| crystal | space group | theory | remark | energy of formation [eV per atom] |
|---|---|---|---|---|
| Ba2Sc2O5 | C2/m, #12 | r²SCAN+D3(BJ) | doubtful: it includes the strain energy of another functional's geometry | -3.43 |